Calculated properties

Compound  System  Method  Remark  Result
the gas-phase dissociation AsH2Cl → AsH2 + Cl  -  B2GP-PLYP-D3(BJ)//ωB97X-D3(BJ)  not checked against measurements  0 K bond dissociation energy 3.06 eV
(10-14) facet of NiCl2  reaction Ni(py)* + 2 Cl* → Ni vacancy + NiCl2(py)(g) (py = pyridine) at a top Ni atom (originally bonded to 5 Cl), in-plane supercell area: 1.44 nm2  rev-vdW-DF2//r²SCAN+rVV10  not checked against measurements  desorption energy (E_des) of the etch product 2.86 eV
SiCl4 on the hydrogen-terminated diamond (111) surface (one H per top-layer C atom)  molecularly adsorbed at 1.14 per nm²  RPA@PBEsol//r²SCAN+rVV10  not checked against measurements  adsorption energy, negative when adsorption is favourable -0.25 eV
β-Si3N4 (0001) surface with NH2 and NH densities of 6.0 and 6.0 nm⁻², respectively  reaction N-Hf(NH2)2(NMe2)* + NH3 → N-Hf(NH2)3* + HNMe2 (co-reactant's ligand exchange; following N-H* + Hf(NMe2)4 → N-Hf(NMe2)3* + HNMe2 and then N-Hf(NMe2)3* + NH3 → N-Hf(NH2)(NMe2)2* + HNMe2 and then N-Hf(NH2)(NMe2)2* + NH3 → N-Hf(NH2)2(NMe2)* + HNMe2; the grafted Hf is bonded to one N, one NH and one NH2 of the surface), 1.50 nm² simulation cell  ωB97M-V//r²SCAN+rVV10  not checked against measurements  adsorption energy prior to reaction, negative for binding -0.69 eV; reaction energy from separated reactants to separated products 0.36 eV; energy change from the separated reactants to the separated products, at the energetically preferred site found 0.14 eV; reaction energy from separated reactants to adsorbed products, before desorption -0.53 eV; desorption energy of the gas-phase product 0.89 eV